compound	symmetry	theory	atomic volume [Å³/atom]
triclinic ordered PbTe0.2Se0.8	P-1, #2	GFN1-xTB (tight binding)	26.7
tetragonal Mg3HfAu4	P4/mmm, #123	PET-OMAD-S (machine-learned potential)	17.6
triclinic K2Sn4Se5S3	P1, #1	r²SCAN	32.2
Tl2AlGaSe4	I-42m	BLYP	30.5